[G0W0@r2SCAN, before the exciton] AlAsO3 (No. 62): calculated fundamental gap from G0W0 without electron–hole interaction = 5.67 eV